DFT results

Zr₂VC₃ (I4/mmm) by r2SCAN+rVV10 => density of states within about 0.2 eV of the Fermi level 0.373 states/eV per atom
Zn₅S₂Te₃ (Imm2) by N12 => energy of formation -0.50 eV per atom
Sr₂HfZrO₆ (I4/m) by PBEsol => highest zone-centre vibration of the computed cell 807.4 cm⁻¹
AlB₂PAs₂ (Imm2), uniaxial [010] strain of +1.2% by PET-OMat-S (machine-learned potential) (remark: without LO-TO splitting) => top optical phonon 675 cm⁻¹
Ca₂PtSe (R3̄m) by r2SCAN => computed smallest direct gap 1.272 eV
SnO₂ (stannic oxide) (Pmn2₁) by PBEsol (remark: doubtful) => mean electronic relative permittivity 5.638, long-wavelength refractive index (mean over directions) 2.374 [measured: SnO2 (P42/mnm): electronic permittivity 4.1 (approximate value), refractive index 1.997 (at 589 nm)]
B2 cobalt aluminide (Pm3̄m), [001]–[110] shear strain: +4.5% by AM05 => density of states within about 0.2 eV of the Fermi level 0.488 states/eV per atom, mean Fermi velocity 3.090 10⁵ m/s, energy relative to the unstrained cell 11.13 meV/atom, shear stress 7.043 GPa
YCu₂Al₃ (P6/mmm) by r2SCAN => resistivity from phonons at 300 K (in the basal plane) 14.66 μΩ cm, resistivity from phonons at 300 K (along c) 13.96 μΩ cm, electron-phonon coupling constant λ 0.269, electrons' mean free path at 300 K 14.14 nm
Sr2ZrO3F2 (P4/nmm) by HSE06 => computed smallest direct gap 5.667 eV
AlGeO₃ (P3̄1m) by r2SCAN => static permittivity 7.9
Ni₃In₂Sn (R32) by PBEsol => bulk modulus 116 GPa
CdSiBi₂ (I4̄2d), uniaxial [100] strain of +1% by sX-LDA => computed band gap 0.00 eV
TaW₃CN₃ (Pmm2) by HSE06 => volume 10.2 Å³ per atom
Zn7S3Te4 (Imm2), +4.5% shear strain between [001] and [100] by r2SCAN => energy relative to the unstrained cell 5.893 meV/atom, shear stress 1.716 GPa
Sc2ZnO4 (R3m), at 4 GPa by HSE06+BSE => binding energy of the lowest direct exciton 0.398 eV, energy of the lowest bright exciton 4.427 eV, refractive index at 589 nm with excitons 2.102
FeCu₄S₄ (I4̄2m), uniaxial [001] strain of +2% by PBEsol+DMFT => largest lasting moment of a d shell in the paramagnet 2.817 μB, largest instantaneous moment of a d shell 3.018 μB